Computed values

Within r2SCAN+rVV10, monoclinic AuNbSbTe4 [Cc] is found to have a formation energy per atom of -0.22 eV atom⁻¹.

monoclinic thallium barium copper oxide Tl4BaCu3O6 [C2/m] was studied in r2SCAN+U+rVV10, where its theoretical minimum direct band gap equals 1.18 eV.

Within DFT (r2SCAN), trigonal intermetallic Nb3Fe8Zn [P3m1] (remark: the magnetic order is undecided) is found to have a highest magnetic moment on any atom of 2.62 μB, a saturation magnetization of 0.00 T, a spin polarization ratio at the Fermi energy (absolute value) of 0.00 % and a magnetic energy difference ΔE = E_other − EFM (lowest-energy other order) of -3 meV per magnetic atom.

A (110) slab of tetragonal intermetallic Co2CuAl3 [P4/mmm] was studied in DFT (r2SCAN), where its surface energy equals 1.95 J/m².

Within DFT (r2SCAN), a (10-10) slab of D019 Fe3Ge [P63/mmc] is found to have a surface energy of 1.47 J/m².

Within DFT (r2SCAN), the (100) surface of Ni3Ga2As [Pmn21] (no spin) is found to have a work function of 4.69 eV.

ZrZnBi2 [P6mm] was studied in r2SCAN+rVV10, where its volumetric mass density equals 9.00 g/cc, its decomposition energy (negative if stable) equals 336 meV per atom, its cohesive energy equals 3.16 eV atom⁻¹ and its N(EF) equals 0.59 per eV per atom.

Within DFT (r2SCAN), orthorhombic yttrium gallium nitride YGa3N4 [Pmn21] is found to have a formation energy per atom of -0.79 eV atom⁻¹.